Al(CH3)2 on Al/Sc-terminated Al3Sc(111) + 2.5 Me-amd/nm² precoverage (2.03 nm² cell, Me-amd: N,N'-dimethylacetamidinate) was studied in rev-vdW-DF2 (remark: this method missed its lab check on clean surfaces), where its formation energy relative to Al(s), CH4(g) and H2(g) equals 0.27 eV. aqueous-phase Si–H bond scission in SiF3-H by water (aided by H3PO4) (3 further explicit waters, etchant at 1 mol/L, associative path) was studied in PBE0-D3(BJ)/SMD//B3LYP-D4 (remark: this method missed its lab check), where its complexation free energy at 25 °C (reactant complex minus separated reactants) equals 30.1 kJ/mol, its relative Gibbs energy of TS1 (Si-O bond forming and H transfer, 25 °C, separated reactants taken as zero) equals 59.4 kJ/mol, its Gibbs free energy change for forming the intermediate adduct from the separated reactants at 25 °C equals 9.3 kJ/mol, its ΔG‡ of TS2 (Si–H scission with H transfer, 25 °C) measured from the separated reactants equals 63.9 kJ/mol and its product-complex free energy at 25 °C, referenced to the free reactants equals -56.4 kJ/mol. Within HSE06, Ge on La's site in hexagonal La2O3 (P-3m1) (net spin 1 μB at charge 0 and 0 μB at charge -1, in a metastable form at charge -1) (remark: one charge is never the lowest (negative U); such energies were too low in their lab check) is found to have a vertical emission energy for recombination of a conduction band electron with the defect in charge state 0 of 0.62 eV and an E_abs for electron photoemission to the conduction band from q = -1 (vertical) of 4.10 eV. Within harmonic transition-state theory on r2SCAN+rVV10//rev-vdW-DF2, the reaction Si3H8* → SiH3SiHSiH3* + H* on Co/Si-terminated CoSi(100) precovered with 4.3 PF3 per nm² (1.17 nm² cell) (remark: the same calculation in rev-vdW-DF2 missed its lab check on clean surfaces' barriers; the slab's lower magnetic state isn't used; further bonds break past the saddle) is found to have a log10 k_fwd (s⁻¹) at 200 °C of -1.0, a log10 k_fwd (s⁻¹) at 300 °C of 1.2, a log10 k_fwd (s⁻¹) at 400 °C of 2.8 and a log10 γ (reaction probability per gas-phase collision with the surface, no blocking by the layer, 300 °C) of -4.9. polar orthorhombic (Pca21) Hf0.5Zr0.5O2 with Sr on 3.12% of the cation sites and compensating vacancies on 1.56% of the O sites (clamped to the polar phase's (001) plane at -2% biaxial strain, in its own lowest orientation, one quasi-random Zr16Hf15SrO63 cell) was studied in r2SCAN+rVV10, where its effective coordination number of oxygen equals 3.3 and its mean bond length of oxygen atoms equals 2.134 angstrom. Within r2SCAN+rVV10//rev-vdW-DF2, hfac adsorbed on Al-terminated θ-CuAl2(001) precovered with 8.2 F per nm² (1.83 nm² cell, hfac: hexafluoroacetylacetonate) (remark: the same calculation in rev-vdW-DF2 missed its lab check on clean surfaces; the surface itself rearranges; the layer rearranges into a lower form than its reference; an adsorbed state may be short-lived; may include a further rebuilding of the surface) is found to have an energy of formation from H2O(g), CH4(g), HF(g) and H2(g) of 6.95 eV and a shift in adsorption energy vs. the clean surface (positive if weaker) of 0.00 eV. Within HSE06, oxygen vacancy near the a-La2O3/a-HfO2 interface (5.8 Å into the amorphous La2O3 from interface 2, at a site bonded to 4 La) (remark: one site in one model; the glass itself may hold the carrier; a lower electronic state wasn't relaxed; includes a wider rearrangement of the stack; not converged with the cell's size; this method missed its lab check; includes rebonding) is found to have a charge transition level above the a-La2O3 VBM for +1 → 0, at the fixed geometry of the initial charge state of 4.80 eV, a reorganisation energy released in charge state 0 after vertical charge transition from +1 of 1.08 eV, a charge transition level above the a-La2O3 VBM for 0 → +1, at the fixed geometry of the initial charge state of 3.13 eV, a reorganisation energy released in charge state +1 after vertical charge transition from 0 of 0.59 eV and a mass-weighted structural difference between the equilibrium geometries in charge states +1 and 0 of 21.2 amu^½ Å. Within r2SCAN on HSE06 geometries, silver substituting for aluminum (Ag_Al) in wurtzite AlN (P63mc) (charge 0, spin 1, about C1 symmetry, nucleus: Al with 4 N at 1.87 to 1.89 Å, 1.87 Å from the atom with the most spin, the lower in axial coupling's size of 2 such) (remark: the isotropic part lacks core polarization) is found to have an isotropic component of the aluminum-27 hyperfine interaction of -9.09 MHz and a b(²⁷Al) = (A∥ − A_iso)/2 of 0.24 MHz.